r2SCAN+rVV10 gives epsilon-NiIn (P6/mmm) a density of 8.57 g/cc, a signed distance to the hull of all other phases (positive above) of -25 meV atom⁻¹, an atomisation energy per atom of 4.00 eV atom⁻¹ and a DOS(EF) of 0.41 per eV per atom.
r2SCAN meta-GGA predicts that LiAlSiS4 (I-4) (remark: without LO-TO splitting) has a top zone-centre optical mode of 532 cm-1.